According to phonons alone in r2SCAN, at 300 K, Hf4InSnC2 [P-6m2] has a mean free path of electrons at 300 K in r2SCAN of 10.1 nm.

Experiment gives SiO2 (phase not stated) a mean surface energy of 0.307 J/m² (silica). According to DFT (r2SCAN), a (11-1)-oriented SiO2 surface [C2] (remark: may be polar) has a surface energy of 1.79 J/m².

At the hybrid DFT (HSE06) level, ScAlO3 [C2/m] shows a least vertical distance from the electrons' band to the next, near its edge, in HSE06, up to 5 eV of 0.27 eV and a limited density-of-states mass of the electrons in HSE06 of 1.11 mₑ.

According to r2SCAN+rVV10, RbLi2ErBr4Cl2 [C2] (remark: 4f levels left out) has a calculated band gap of 5.28 eV.

According to DFT (r2SCAN), Nd7ThB48 [Pm-3m] has a shear modulus of 122 GPa and a Young's modulus of 300 GPa.

At the evGW0 level, Sn3Ge4Si [P-43m] shows a calculated band gap of 0.50 eV.

At the DFT (r2SCAN) level, TiNb2 [Fd-3m] shows a net moment of 0.37 μB per atom.

According to HSEsol, CsCuZnTiSe4 [P2] has a net moment of 0.00 μB per atom.

According to derived from AMSET without the carriers' screening of phonons (r2SCAN's bands fitted to HSE06's, with spin-orbit coupling), and from the phonons' Boltzmann equation (r2SCAN+U), Mg6NiO8 [Fm-3m] has a peak figure of merit with electrons at 600 K for the lattice scaled from 300 K of 0.020.

At the DFT (r2SCAN) level, double perovskite Ca2ScNbO6 shows a bulk modulus of 166 GPa.

At the r2SCAN+U level, SrMg30NiO32 [P4/mmm] shows a volume of 9.6 Å³ per atom.

At the r2SCAN+U level, Li2Mn2OF6 [P-1] (remark: the magnetic order is undecided) shows a largest atomic moment of 3.32 μB, a magnetisation of 0.79 T and a lead of parallel spins over the best other order of 0.0 meV per magnetic atom.